DFT results

Crystal	Symmetry	Case	Functional	Result
Y2Ru2BSi2	C2/m	Ga substituting for B, 1 in 4	r2SCAN meta-GGA	unit-cell edge length a 10.85 Å; b lattice parameter 4.186 Å; c 6.966 Å; doped-site bond distance d_avg, averaged over the 2 nearest neighbours 2.244 Å; relative change in mean atomic volume 3.004 %
trigonal Ge2As2Te5	P-3m1	silver dopant on a tellurium site (Ag_Te) (next to 3 As), 1 in 20	r2SCAN+rVV10	unit-cell edge length a 4.099 Å; c 16.44 Å; doped-site bond distance d_avg, averaged over the 3 nearest neighbours 2.737 Å; relative change in mean atomic volume -3.513 %
HfTiN2	P-3m1	-	r2SCAN meta-GGA	unit-cell edge length a 3.105 Å; c 15.15 Å
spinel Mg2VO4	-	zirconium dopant on a vanadium site (Zr_V), 1 in 4	GGA-PBEsol	unit-cell edge length a 8.406 Å; doped-site bond distance d_avg, averaged over the 4 nearest neighbours 1.969 Å; relative change in mean atomic volume 2.862 %
hexagonal Ti3GaN2	P63/mmc	carbon dopant on a nitrogen site (C_N), 1 in 16	r2SCAN meta-GGA	unit-cell edge length a 3.007 Å; c 18.08 Å; doped-site bond distance d_avg, averaged over the 6 nearest neighbours 2.102 Å; relative change in mean atomic volume 0.399 %
monoclinic ordered In0.8Al0.2N	Cm	-	r2SCAN meta-GGA	unit-cell edge length a 11.42 Å; b lattice parameter 3.429 Å; c 8.450 Å
monoclinic GaAl2Sb3	P2	-	r2SCAN meta-GGA	unit-cell edge length a 6.165 Å; b lattice parameter 6.163 Å; c 9.743 Å
cubic ZrCu2Ga	Fm-3m	-	r2SCAN meta-GGA	unit-cell edge length a 6.180 Å; ρ 8.105 g cm⁻³; average nearest-neighbor distance 2.676 Å; shortest interatomic distance 2.676 Å
Sm3AlC	Pm-3m	-	GGA-PBEsol	unit-cell edge length a 4.939 Å
chalcopyrite AgInS2	I-42d	Cd substituting for In, 1 in 8	r2SCAN meta-GGA	unit-cell edge length a 5.855 Å; c 11.46 Å; doped-site bond distance d_avg, averaged over the 4 nearest neighbours 2.529 Å; relative change in mean atomic volume -0.302 %
ordered Hf0.75Ti0.25SSe	-	tellurium dopant on a sulfur site (Te_S) (site 4 of 4) in a sheet, 1 in 12	r2SCAN meta-GGA	unit-cell edge length a 3.683 Å; b lattice parameter 12.70 Å; vertical height h between the lowest and highest atoms 3.574 Å; doped-site bond distance d_avg, averaged over the 3 nearest neighbours 2.906 Å; change in the in-plane area per atom 0.736 %
Sr3Ag9In2	C2/m	Al substituting for In, 1 in 4	r2SCAN meta-GGA	unit-cell edge length a 14.81 Å; b lattice parameter 9.761 Å; c 4.739 Å; doped-site bond distance d_avg, averaged over the 8 nearest neighbours 2.892 Å; relative change in mean atomic volume -1.049 %
rhombohedral MgScSe2	R3m	-	r2SCAN meta-GGA	unit-cell edge length a 3.777 Å; c 19.99 Å
monoclinic CdHg2Se3	Cc	gallium dopant on a mercury site (Ga_Hg) (site 2 of 2), 1 in 12	r2SCAN meta-GGA	unit-cell edge length a 7.536 Å; b lattice parameter 13.06 Å; c 7.553 Å; doped-site bond distance d_avg, averaged over the 4 nearest neighbours 2.456 Å; relative change in mean atomic volume -0.366 %
rhombohedral HfTaC2	R-3m	tungsten dopant on a tantalum site (W_Ta), 1 in 7	r2SCAN meta-GGA	unit-cell edge length a 3.201 Å; c 15.75 Å; doped-site bond distance d_avg, averaged over the 6 nearest neighbours 2.234 Å; relative change in mean atomic volume -0.584 %
Ca2IrPt3Al4	C222	Si substituting for Al (site 1 of 3), 1 in 12	r2SCAN meta-GGA	unit-cell edge length a 5.994 Å; b lattice parameter 5.999 Å; c 10.19 Å; doped-site bond distance d_avg, averaged over the 4 nearest neighbours 2.448 Å; relative change in mean atomic volume -0.500 %
monoclinic YNi4Zn8	C2/m	palladium dopant on a nickel site (Pd_Ni), 1 in 8	r2SCAN meta-GGA	unit-cell edge length a 9.874 Å; b lattice parameter 8.502 Å; c 5.033 Å; doped-site bond distance d_avg, averaged over the 10 nearest neighbours 2.597 Å; relative change in mean atomic volume 1.859 %
Mg3Au2In	Pmc21	-	r2SCAN meta-GGA	unit-cell edge length a 4.415 Å; b lattice parameter 8.537 Å; c 6.248 Å
orthorhombic ordered CaZn2In0.5Ga1.5	C222	lithium dopant on a zinc site (Li_Zn) (site 1 of 3), 1 in 12	r2SCAN meta-GGA	unit-cell edge length a 5.970 Å; b lattice parameter 5.995 Å; c 11.05 Å; doped-site bond distance d_avg, averaged over the 4 nearest neighbours 2.577 Å; relative change in mean atomic volume 0.589 %
tetragonal RhIn2	P4/mmm	ruthenium dopant on a rhodium site (Ru_Rh), 1 in 8	r2SCAN meta-GGA	unit-cell edge length a 4.589 Å; c 3.008 Å; doped-site bond distance d_avg, averaged over the 10 nearest neighbours 2.796 Å; relative change in mean atomic volume -0.079 %
Zr2Nb2WC5	Cm	-	r2SCAN meta-GGA	unit-cell edge length a 5.559 Å; b lattice parameter 3.210 Å; c 13.23 Å
rhombohedral MgCd6SeTe6	R3m	antimony dopant on a selenium site (Sb_Se), 1 in 4	r2SCAN meta-GGA	unit-cell edge length a 4.602 Å; c 78.41 Å; doped-site bond distance d_avg, averaged over the 4 nearest neighbours 2.844 Å; relative change in mean atomic volume 0.766 %
tetragonal HfIrGa5	P4/mmm	-	r2SCAN meta-GGA	unit-cell edge length a 4.218 Å; c 6.622 Å
monoclinic Ag2ZnSiO4	Pc	selenium dopant on a zinc site (Se_Zn), 1 in 4	r2SCAN meta-GGA	unit-cell edge length a 5.602 Å; b lattice parameter 5.545 Å; c 8.982 Å; doped-site bond distance d_avg, averaged over the 4 nearest neighbours 2.154 Å; relative change in mean atomic volume 1.918 %
Fe8Co	I4/mmm	-	r2SCAN meta-GGA	unit-cell edge length a 8.562 Å; c 2.854 Å; ρ 8.028 g cm⁻³; average nearest-neighbor distance 2.456 Å; shortest interatomic distance 2.451 Å
monoclinic SrSn2Te3	C2/m	-	r2SCAN meta-GGA	unit-cell edge length a 7.945 Å; b lattice parameter 13.87 Å; c 4.596 Å
hexagonal W5Mo2C7	P-6m2	-	r2SCAN meta-GGA	unit-cell edge length a 2.916 Å; c 19.84 Å
tetragonal Ca2AgAl7	P4mm	lithium dopant on a silver site (Li_Ag), 1 in 4	r2SCAN meta-GGA	unit-cell edge length a 4.202 Å; c 11.66 Å; doped-site bond distance d_avg, averaged over the 5 nearest neighbours 2.635 Å; relative change in mean atomic volume -0.011 %
AlB2-type scandium diboride	P6/mmm	antimony dopant on a scandium site (Sb_Sc), 1 in 8	r2SCAN meta-GGA	unit-cell edge length a 3.129 Å; c 3.602 Å; doped-site bond distance d_avg, averaged over the 12 nearest neighbours 2.622 Å; relative change in mean atomic volume 1.288 %
Pb8Se3Te5	P-4m2	-	r2SCAN meta-GGA	unit-cell edge length a 6.418 Å; c 12.80 Å
triclinic CuPtF6	P-1	gallium dopant on a copper site (Ga_Cu) (site 1 of 2), 1 in 6	r2SCAN meta-GGA	unit-cell edge length a 4.982 Å; b lattice parameter 4.947 Å; c 9.620 Å; doped-site bond distance d_avg, averaged over the 6 nearest neighbours 1.900 Å; relative change in mean atomic volume 1.185 %
Sn2PtS3Se3	P3m1	-	r2SCAN+D3(BJ)	unit-cell edge length a 3.703 Å; c 17.45 Å